First-principles data

Hf3Se2S7 (space group P-1) was studied in derived from a calculation of effective masses (r2SCAN on HSE06+D3's structure, without spin-orbit coupling), where its minimum in-plane me* (r2SCAN) equals 0.07 m₀ and its largest-to-smallest conduction-band effective mass ratio in the layer plane from r2SCAN equals 676.4.